DFT-HSE06 predicts that α-trilithium hexafluorovanadate has a calculated lowest direct bandgap of 3.69 eV.

DFT-HSE06 predicts that CaLaPS [R3m] has a calculated lowest direct bandgap of 1.82 eV and a calculated band gap in the presence of spin-orbit coupling of 1.42 eV.

DFT-HSE06 gives BrCl₃Se [Cc] a calculated lowest direct bandgap of 3.33 eV and a calculated band gap in the presence of spin-orbit coupling of 3.20 eV.

DFT-HSE06 gives IrKO₆Rb₂ [Fm-3m] a calculated lowest direct bandgap of 1.47 eV, a calculated band gap in the presence of spin-orbit coupling of 1.39 eV and a calculated min. direct gap (incl. SOC) of 1.41 eV.

DFT-HSE06 predicts that Cl₆IOs [C2/m] has a calculated lowest direct bandgap of 1.29 eV.

DFT-HSE06 predicts that Cu₂HgSeSnTe₃ [Cm] has a calculated lowest direct bandgap of 0.35 eV, a calculated band gap in the presence of spin-orbit coupling of 0.14 eV and a calculated min. direct gap (incl. SOC) of 0.19 eV.

r²SCAN+rVV10 predicts that C22H24Eu2O16 [P-1] has a calculated lowest direct bandgap of 0.50 eV.

DFT-HSE06 predicts that Ti3Ni4Sb4 [I-42m] has a calculated lowest direct bandgap of 1.21 eV, a calculated band gap in the presence of spin-orbit coupling of 0.80 eV and a calculated min. direct gap (incl. SOC) of 1.19 eV.